1. Ta7Pt [I4/mmm], -1.5% uniaxial strain along [100], other dimensions held: EAM (force field) energy relative to the unstrained cell 3.652 meV/atom, uniaxial stress, positive in tension -4.412 GPa
2. AlCsH6NaRb [No. 216], -0.5% isotropic strain within the (001) plane: PBEsol energy relative to the unstrained cell 0.116 meV/atom, mean in-plane stress, positive in tension -0.258 GPa
3. BaCdOSe [No. 186], +1.5% biaxial strain in (0001), no Poisson relaxation: SevenNet-0 (machine-learned potential) energy relative to the unstrained cell 4.232 meV/atom, mean in-plane stress, positive in tension 1.653 GPa
4. 4H-germanium, -0.8% strain applied along the [11-20] axis: Tersoff (force field) energy relative to the unstrained cell 0.650 meV/atom, uniaxial stress, positive in tension -1.148 GPa